Simulation summary

crystal & space group & case & method & remark & result \\
\hline
GaAs & F-43m & ordered alloy with B on 1 of 8 Ga sites, neutral Ga7BAs8 supercell, space group F-43m, (111)[11-2] shear, all other stress components relaxed & RPBE & - & true shear stress (at 1.4% shear strain) 0.50 GPa; true shear stress (at 3.5% shear strain) 1.20 GPa; true shear stress (at 7% shear strain) 2.26 GPa; true shear stress (at 10.5% shear strain) 3.16 GPa; true shear stress (at 14% shear strain) 3.91 GPa; true shear stress (at 17.5% shear strain) 4.50 GPa \\
Ta & Im-3m & in shear on (110) along [001], other stresses relaxed & r2SCAN meta-GGA & - & true shear stress (at 1.4% shear strain) 1.02 GPa; true shear stress (at 3.5% shear strain) 2.58 GPa; true shear stress (at 7% shear strain) 4.68 GPa; true shear stress (at 10.5% shear strain) 6.01 GPa; true shear stress (at 14% shear strain) 8.14 GPa \\
ZrB2 & P6/mmm & AlB2-type structure, in shear on (0001) along [2-1-10], other stresses relaxed & r2SCAN meta-GGA & past the first instability in r2SCAN & true shear stress (at 24.5% shear strain) 41.9 GPa; true shear stress (at 28% shear strain) 42.6 GPa; true shear stress (at 31.5% shear strain) 41.9 GPa; true shear stress (at 35% shear strain) 40.1 GPa \\
InP & F-43m & ordered alloy with Ga on 1 of 4 In sites, neutral In3GaP4 supercell, space group P-43m, (111)[11-2] shear, all other stress components relaxed & r2SCAN meta-GGA & - & true shear stress (at 21% shear strain) 4.27 GPa; true shear stress (at 24.5% shear strain) 4.61 GPa; true shear stress (at 28% shear strain) 4.90 GPa; true shear stress (at 31.5% shear strain) 5.10 GPa; true shear stress (at 35% shear strain) 5.22 GPa; true shear stress (at 38.5% shear strain) 5.29 GPa \\